- LaYIn [I4mm]: r2SCAN reflectance at a wavelength of 450 nm 57 %, reflectance at a wavelength of 550 nm 56 %, reflectance at a wavelength of 633 nm 55 %, reflectance at a wavelength of 650 nm 55 %
- TiV2Al4 [I4/mmm]: r2SCAN reflectance at a wavelength of 450 nm 42 %, reflectance at a wavelength of 550 nm 49 %, reflectance at a wavelength of 633 nm 53 %, reflectance at a wavelength of 650 nm 52 %
- SrPd2Pt [R-3m]: r2SCAN reflectance at a wavelength of 450 nm 53 %, reflectance at a wavelength of 550 nm 57 %, reflectance at a wavelength of 633 nm 57 %, reflectance at a wavelength of 650 nm 57 %
- FeCo7 [Cmmm]: r2SCAN reflectance at a wavelength of 450 nm 55 %, reflectance at a wavelength of 550 nm 64 %, reflectance at a wavelength of 633 nm 64 %, reflectance at a wavelength of 650 nm 64 %